Compound	Space group	Method	V/N [Å³ per atom]
Mo<sub>3</sub>Nb<sub>2</sub>Hf<sub>3</sub>N<sub>8</sub>	Pm	PBEsol	11
HfGe<sub>2</sub>SiO<sub>8</sub>	Pm	PBEsol	10